DFT results

1. WC gate on 2.8 nm HfO2 with a 0.4 nm SiO2 interfacial layer, 1 N in the oxygen plane and 2 Pt in the plane of contact: PBEsol interface line-up with HSE06 oxide band edges effective WF 4.71 eV
2. TiC on 2.1 nm HfO2 and 0.5 nm SiO2, oxygen plane with 3 vacant, contact plane with 4 vacant, second plane with 3 N: PBEsol interface line-up with HSE06 oxide band edges effective WF 4.68 eV